Calculated properties

Task: estimate the PET-OMat-S (machine-learned potential) result for ordered Zr0.5Ti0.5VCo2Si2 [Pm] (biaxially strained by -1% in the (001) plane).
Answer: volume 12.9 A^3/atom